Computed values

Within HSE06, a (11-20) slab of rhombohedral AgO2Tl in R-3m, rhombohedral (6.9 Å slab) (remark: doubtful: this k-mesh is coarse for a metal) is found to have a valence band maximum below the vacuum level of 5.93 eV.
Within HSE06, a (1 1 0) slab of cubic Br3CsIn in Fm-3m, cubic (16.1 Å slab) is found to have a valence band maximum below the vacuum level of 5.87 eV.